Calculated properties

## TiV3 (space group Immm)
r2SCAN results
largest atomic moment: 1.67 μB
magnetisation: 0.00 T
size of the spin polarisation at Fermi level: 0.00 %

## monoclinic GaCrO<sub>3</sub> (space group C2/c)
r2SCAN+U results
largest atomic moment: 2.44 μB
magnetisation: 0.00 T
lead of parallel spins over the best other order: -6 meV per magnetic atom

## Ho2Co2Ga (space group Immm)
r2SCAN results
remark: 4f moments left out
largest atomic moment: 1.46 μB
magnetisation: 0.30 T
size of the spin polarisation at Fermi level: 8 %
lead of parallel spins over the best other order: 12 meV per magnetic atom

## hexagonal Na<sub>6</sub>MnTe<sub>4</sub> (space group P6<sub>3</sub>mc)
r2SCAN+rVV10 results
largest atomic moment: 4.32 μB
magnetisation: 0.00 T
lead of parallel spins over the best other order: -2 meV per magnetic atom

## rhombohedral BaGdO<sub>3</sub> (space group R-3c)
HSE06 results
remark: the magnetic order is undecided
largest atomic moment: 6.75 μB
magnetisation: 0.83 T
lead of parallel spins over the best other order: 38 meV per magnetic atom

## rhombohedral Fe<sub>3</sub>GaAl (space group R-3m)
r2SCAN results
largest atomic moment: 2.38 μB
magnetisation: 1.10 T
size of the spin polarisation at Fermi level: 22 %
lead of parallel spins over the best other order: 8 meV per magnetic atom

## Sm2Fe4Co13 (space group C2/m)
r2SCAN results
remark: 4f moments left out
largest atomic moment: 2.92 μB
magnetisation: 1.51 T
size of the spin polarisation at Fermi level: 57 %
lead of parallel spins over the best other order: 127 meV per magnetic atom

## monoclinic ScMo<sub>2</sub>O<sub>6</sub> (space group P2<sub>1</sub>/c)
r2SCAN+rVV10 results
largest atomic moment: 0.12 μB
magnetisation: 0.06 T
size of the spin polarisation at Fermi level: 3 %

## triclinic Zn<sub>7</sub>Be<sub>8</sub>PdS<sub>16</sub> (space group P1)
r2SCAN results
remark: the magnetic order is undecided
largest atomic moment: 0.82 μB
magnetisation: 0.04 T
lead of parallel spins over the best other order: -4 meV per magnetic atom

## VPt2Be (space group P4/mmm)
r2SCAN results
largest atomic moment: 1.57 μB
magnetisation: 0.00 T
size of the spin polarisation at Fermi level: 0.00 %
lead of parallel spins over the best other order: -117 meV per magnetic atom

## rhombohedral Mn<sub>2</sub>Se<sub>3</sub> (space group R-3)
r2SCAN results
largest atomic moment: 4.14 μB
magnetisation: 0.87 T
size of the spin polarisation at Fermi level: 100 %
lead of parallel spins over the best other order: 32 meV per magnetic atom

## Zr6MnTe2 (space group P-62m)
r2SCAN results
largest atomic moment: 2.75 μB
magnetisation: 0.14 T
size of the spin polarisation at Fermi level: 10 %
lead of parallel spins over the best other order: 30 meV per magnetic atom